Pb2SbVO6 in Amm2, +2.25% biaxial strain in the (100) plane by PET-MAD-S 1.6 (machine-learned potential) -> volume per atom 18.0 Å³/atom
ordered InP0.2As0.2Sb0.6 in R3m by PET-OMat-S (machine-learned potential) -> volume per atom 33.1 Å³/atom